Computed values

polar orthorhombic Hf0.5Zr0.5O2 (space group 29) with cation-site Gd at 6.25% and compensating O vacancies on 1.56% of the O sublattice, (111) layer under equibiaxial strain of +2%, one Hf15Zr15Gd2O63 special quasi-random cell, domain-wall-free polarization reversal through the tetragonal phase by DFT (PBEsol) (remark: not checked against measurements; the tetragonal structure is distorted) => switching barrier 33.1 meV per formula unit, energy of the reversed state relative to the start, with the dopants left in place 13.2 meV per formula unit, spontaneous polarization (half the charge switched along c) 43.8 μC/cm²
asymmetric 40.5° grain boundary (5 -14 3)/(-5 -13 6) (Σ23) in fcc Rh by DFT (r2SCAN) (remark: not checked against measurements) => grain boundary energy 1.68 J/m²
neutral Cu atom interacting with a neutral Sr atom in vacuum, putative electronic ground state by scalar-relativistic r2SCAN => energy of the next electron configuration found above the lowest (0.9 Å apart) 0.56 eV, energy of the next electron configuration found above the lowest (1 Å apart) 0.57 eV, energy of the next electron configuration found above the lowest (1.1 Å apart) 0.55 eV, energy of the next electron configuration found above the lowest (1.2 Å apart) 0.48 eV, energy of the next electron configuration found above the lowest (1.3 Å apart) 0.39 eV, energy of the next electron configuration found above the lowest (1.4 Å apart) 0.28 eV
gaseous Cu(NEt2), name: (diethylamido)copper by PBE0-D3(BJ)//ωB97X-D3(BJ) (remark: not checked against measurements) => vertical ionization energy 6.70 eV, adiabatic ionization energy 6.47 eV, vertical electron affinity 0.74 eV, adiabatic electron affinity 0.84 eV, anion vertical detachment energy 0.92 eV
interstitial Al in amorphous AlN, ensemble mean over amorphous models, lowest-energy site in each by HSE06 on r2SCAN geometries (remark: not checked against measurements; a learned potential made the glass; an electronic state is unsure; a charge between them is left out, as it didn't stay on the guest) => transition level above valence band (+3/+1) 1.93 eV
c-silicon, F_i-Au_Si, spin-polarized, total moment 2 μB at charge state 0 and 1 μB at charge state -1 by HISS (remark: it has rearranged away from the named sites; the spin is unsure; such values missed their lab check) => vertical emission energy if radiative (electron capture at charge 0) 0.14 eV, vertical photoionization energy (electron release from charge -1) 0.61 eV, vertical emission energy if radiative (hole capture at charge -1) 0.82 eV, vertical photoionization energy (hole release from charge 0) 1.28 eV
wurtzite GaN (space group P63mc), As on N's site next to a vacancy of Ga, in its lowest form at each charge by DD-r2SCAN (remark: not checked against measurements) => transition level above valence band (-2/-3) 3.35 eV, pressure coefficient of the transition level's height above the valence band (-2/-3) 29 meV/GPa, pressure coefficient of the transition level's depth below the conduction band (-2/-3) 9 meV/GPa
S at the coincidence interface of Mo(110) with bcc Ta(110), one solute atom per 0.63 nm², matched at 9:8 surface cells, rotated by 19.5°, Ta strained by 1.1% and 1.1% by DFT (r2SCAN) (remark: not checked against measurements; an idealized interface, with no sites tried inside the Ta; an atom of the conductor has entered the other material) => free-surface segregation energy from a substitutional site in bulk Mo (negative if bound) (solute on the Mo fracture surface) -5.72 eV
BH2OH adsorbed on Ru(0001) by rev-vdW-DF2 => zero-point energy change on adsorption -0.03 eV, net Bader charge on the adsorbate -0.22 e, work function change on adsorption (one adsorbate per 1.02 nm²) -0.39 eV, highest harmonic wavenumber of the adsorbate 3598 cm-1
gas-phase dissociation MoOCl(NMe2) → MoOCl + NMe2 by ωB97M-V//ωB97X-D3(BJ) (remark: not checked against measurements; a ground state's spin is unsure) => bond dissociation energy at 0 K 3.31 eV
gaseous Ag(hfac)(PH3), hfac: hexafluoroacetylacetonato by PBE0-D3(BJ) => shortest Ag-O distance (centre to ligand) 2.217 Å, longest Ag-O distance (centre to ligand) 2.220 Å, Ag-P distance (centre to ligand) 2.308 Å, intrinsic atomic orbital charge on the central Ag 0.63 e, Bader charge on the central Ag 0.53 e
B20 cobalt monosilicide (space group #198), Mo_Co center by DFT (r2SCAN) (remark: not checked against measurements) => lowest principal value of the elastic dipole (positive if it expands the crystal) 16.4 eV, middle principal value of the elastic dipole (positive if it expands the crystal) 16.4 eV, highest principal value of the elastic dipole (positive if it expands the crystal) 18.2 eV
Pbcn ZrO2 (111) slab in vacuum (3 cation layers), orientation given in the axes of a 5.0 × 5.6 × 5.2 Å cell, both faces clean by r2SCAN+rVV10 (remark: not checked against measurements; the Pbcn crystal isn't quite a minimum; the film left that phase as it relaxed, and what it became depends on the search) => excess stress per face along the cell's 7.22 Å edge (positive if tensile) 3.22 N/m, excess stress per face perpendicular to the cell's 7.22 Å edge (positive if tensile) 1.40 N/m, magnitude of the shear excess stress per face along the cell's 7.22 Å edge 2.96 N/m
the gas-phase reaction ZrCl3(OtBu) → ZrCl2(OtBu) + Cl by r2SCAN-D4//PBE0-D3(BJ) (remark: not checked against measurements) => bond dissociation enthalpy at 298 K 490.8 kJ/mol
H3O⁺-assisted hydrolysis of Al(OH)2(H2O)–OAl(OH)2(H2O) (a cluster mimicking Al2O3) at the Al–O bond in water, 3 extra explicit H2O, [etchant] = 1 M, hydrolysis pathway by ωB97M-V/SMD//B3LYP-D4 (remark: this method missed its lab check; the metal has fewer neighbors than in many solids, so may react far more easily than its film; the metal may hold too few waters; ωB97M-V's barriers on metals are below measured ones; forms with a further bridge, which can be much lower, were left out) => Gibbs energy barrier at 25 °C (largest rise from the reactants or any minimum reached first) 54.9 kJ/mol, log10 of the Eyring rate per bond in s⁻¹ (25 °C, 1 mol/L of etchant) 3.2
gas-phase reaction AlMe2(nBu) → AlHMe2 + C4H8, C4H8: 1-butene by transition-state theory on ωB97M(2)//PBE0-D3(BJ) (remark: not checked against measurements) => log10 of the high-pressure rate constant in s⁻¹ (200 °C) -0.8, log10 of the high-pressure rate constant in s⁻¹ (300 °C) 1.6, log10 of the high-pressure rate constant in s⁻¹ (400 °C) 3.4
neutral Ar atom interacting with a neutral Cd atom in vacuum, lowest state identified, spin-unrestricted SCF by scalar-relativistic r2SCAN => net number of unpaired spins (0.25 Å apart) 0.00, net number of unpaired spins (0.3 Å apart) 0.00, net number of unpaired spins (0.35 Å apart) 2, net number of unpaired spins (0.5 Å apart) 2, net number of unpaired spins (0.6 Å apart) 2, net number of unpaired spins (0.7 Å apart) 0.00
copper dialuminide (CuAl2) (space group #140), Si_Al center, chemical potentials bounded by the elemental phases or spontaneous vacancy formation, competing compounds not considered by DFT (r2SCAN) (remark: not checked against measurements) => solution energy (Cu-rich, Si from bulk Si) 0.29 eV, solution energy (Al-rich, Si from bulk Si) 0.53 eV
SiI3OC(CH3)(CHC(CH3)(O)) on the Si-terminated PtSi(011) surface (b < a < c) by detailed balance with unit sticking on r2SCAN+rVV10//rev-vdW-DF2 (remark: the same calculation in rev-vdW-DF2 missed its lab check on binding energies; a lower, chelated state may have been missed) => log10 of the desorption rate constant in s⁻¹ (200 °C) -13.6, log10 of the desorption rate constant in s⁻¹ (300 °C) -7.8, log10 of the desorption rate constant in s⁻¹ (400 °C) -3.7
gaseous Ni(EtCp), name: (ethylcyclopentadienyl)nickel by ωB97M-V//ωB97X-D3(BJ) (remark: a ground state's spin is unsure) => change in the cation's energy on relaxing from the neutral's geometry -0.03 eV, change in the anion's energy on relaxing from the neutral's geometry -0.04 eV
polar orthorhombic (Pca21) ZrO2 with Cr on 12.5% of the cation sites and compensating vacancies on 3.12% of the O sites, stress-free, one quasi-random Zr28Cr4O62 cell by DFT (r2SCAN) (remark: not checked against measurements) => Hill bulk modulus 199 GPa, Hill shear modulus 88 GPa
zinc-blende gallium(III) arsenide (space group #216), Ca_Ga center by hybrid DFT (HSE06) (remark: a charge may not be stable; not checked against measurements) => highest stable charge 1 e
gaseous Nb(OH)4, name: tetrahydroxoniobium by ωB97M-V without VV10//ωB97X-D3(BJ) => dipole moment 0.04 D
non-crystalline HfO2 carrying 6.7 fluorine atoms per nm² of surface, Mo atom (in ClMoO2; bonded to 2 O and Cl, and to O of the surface) of reacted MoO2Cl2 (split into ClMoO2 (on Hf and O) and Cl (on Hf)), surface coverage 0.84 nm⁻² by HSE06 ΔSCF on r2SCAN+rVV10 geometries (remark: its lab check passed, but had no case like this; one small patch, and a learned potential made the glass; the surface is metastable, as it has a lower form; its calibration, in a metal, may not carry over; other products may be lower; less sure, as electrons probably drifted into a level that the hole pulls down; functionals disagree widely; less sure for a transition metal in a compound) => core-level Mo 3d5/2 binding energy (from the vacuum level of the adsorbate-free surface, calibrated to one measured line) 239.32 eV